the second transition state in the aqueous cleavage of the Ge-Ge bond of GeH2(GeH3)-GeH3 (a cluster model of germanium) by NH2O⁻ (3 further explicit waters, etchant at 1 mol/L, direct path with no adduct; at this point: H transfer) was studied in B3LYP-D4/C-PCM, where its germanium–germanium separation along the bond to the leaving group equals 6.236 Å and its modulus of the imaginary frequency ω_i equals 1238 1/cm.
Within PBE0-D3(BJ)//ωB97X-D3(BJ), the gas-phase dissociative ionization e⁻ + AlF3(thf) → AlF2(thf)⁺ + F + 2 e⁻ (thf: tetrahydrofuran) (remark: not checked against measurements) is found to have a thermodynamic energy threshold E_thr at 0 K of 12.74 eV.
Within binary-encounter-Bethe (BEB) theory on Hartree-Fock orbitals with an ωB97M-V threshold, gaseous HfCp(OH)3 (name: (cyclopentadienyl)trihydroxohafnium) (remark: not checked against measurements; Hartree-Fock's electronic state may differ from DFT's) is found to have a total ionization cross section at an incident electron energy of 70 eV of 19.3 Å², a total ionization cross section at an incident electron energy of 100 eV of 19.2 Å², a total ionization cross section at an incident electron energy of 200 eV of 15.8 Å², a total ionization cross section at an incident electron energy of 500 eV of 9.56 Å² and a total ionization cross section at an incident electron energy of 1000 eV of 5.87 Å².
the reaction Ti(N(CH3)2)Cl2* → Ti(N(CH3)2)Cl* + Cl* on N/Ti-terminated TiN(100) was studied in harmonic transition-state theory on rev-vdW-DF2 (remark: this method missed its lab check on barriers), where its log₁₀ of the forward rate constant k_f (s⁻¹) at 200 °C equals 2.1, its log₁₀ of the forward rate constant k_f (s⁻¹) at 300 °C equals 4.0, its log₁₀ of the forward rate constant k_f (s⁻¹) at 400 °C equals 5.4 and its log10(k_rev/s⁻¹) at 300 °C, per site at unit coverages equals 9.9.
gaseous GeCl2(NMe3)⁻ (doublet, in loosely held pieces, anion of: dichloro(trimethylamine)germanium) was studied in ωB97X-D3(BJ), where its shortest germanium–chlorine distance equals 2.310 Å and its internuclear separation R(Ge–N) equals 4.919 Å.
Within PBEsol, polar orthorhombic ZrO2 (space group 29) with a cation-site Ce fraction of 12.5% ((001) growth plane, 0% biaxial strain, disorder represented by a single quasi-random Zr28Ce4O64 supercell) (remark: not checked against measurements) is found to have an a-axis length of 5.290 Å, a lattice constant b of 5.102 Å and a lattice constant c of 5.129 Å.
A Si atom (bonded to 4 O at 1.59 to 1.66 Å; 0.1 Å into the amorphous HfO2 from the SiO2/HfO2 interface nearest the channel's upper face) in a stack of La-doped HfO2/SiO2 on Si(001) was studied in HSE06 ΔSCF (remark: atoms' shifts narrowly missed their lab check; one small model of the interface; the frozen core made Si's shifts 12% too large in test molecules; includes this model's interface dipole), where its Si 2p CLS vs. mean BE inside the Si equals 2.63 eV.
Sodium substituting for hafnium in t-hafnia was studied in HSE06 (remark: the host's gap may be too narrow), where its (-3/-1) defect level above the top of the valence band equals 1.59 eV and its (-3/-1) defect level below the bottom of the conduction band equals 4.72 eV.
Within optB88-vdW//r²SCAN+rVV10, RuO4 adsorbed on a full inhibitor layer of iodoethane (bound by EtI → C2H4* + I* + ½ H2; 2.5 per nm²) on clean ruthenium (0001) surface (lateral cell area: 1.57 nm²) (remark: not checked against measurements; its electronic state is in doubt; the inhibitors move aside, over an unknown barrier) is found to have an adsorption energy for molecular (undissociated) adsorption, negative if favorable of -3.17 eV.
the aqueous oxidation of the Ge-Si bond of Ge(OSiH3)2(SiH3)-SiH3 (a cluster model of SiGe under its native oxide) by HO2⁻ (3 further explicit waters, etchant at 1 mol/L, multistep oxidation) was studied in ωB97M-V/C-PCM//B3LYP-D4 (remark: this method missed its lab check; no saddle was found, so a constrained structure stands in for it), where its Gibbs energy at 25 °C of the second transition state, where the germanium–silicon bond breaks, referenced to infinitely separated reactants equals -18.4 kJ mol⁻¹.
a regular Si-Si bond with added H and OH near the interface of nitrided SiO2 on Si(001) (1.2 Å into the Si from interface 1) was studied in HSE06 (remark: one site in one model; its rebonding leaves an atom further out short of a bond; the defect moves or rebonds away from this site; this method missed its lab check), where its A_iso(29Si) of the atom with the highest spin population, q = -1 equals -121.3 MHz.
Gallium substituting for aluminum in scandium trialuminide [Pm-3m, no. 221] was studied in r2SCAN (remark: not checked against measurements), where its relative formation energy of Ga (most stable site = 0) under extreme Al-rich conditions, at which a native defect forms at no energy cost equals 0.00 eV, its relative formation energy of Ga (most stable site = 0) under extreme Sc-rich conditions, at which a native defect forms at no energy cost equals 0.00 eV and its defect formation energy relative to the lowest-energy Ga site, with chemical potentials halfway between their extremes equals 0.00 eV.